Simulation summary

a mean-field microkinetic model on r2SCAN+rVV10//rev-vdW-DF2 (worse than guessing on published processes) gives thermal ALD of Ru on Ru(10-15) from alternating pulses of (η5-C5H5)Ru(CO)2(C2H5) and HCOOH (doses: 10 Pa for 2 s then 100 Pa for 10 s, with 5 s purges) (remark: this model missed its lab check; every site acts as a step edge in the model; the precursor already loosens a ligand as it lands; the model has no sink for the precursor's carbon, so any that stays limits growth; no growth of Ru, with solid C favoured; that may be false, as this functional puts deposition too far uphill) a net growth per cycle of ruthenium at a deposition temperature of 100 °C of 0.00 atoms/nm² and a net growth per cycle of ruthenium at a deposition temperature of 200 °C of 0.00 atoms/nm².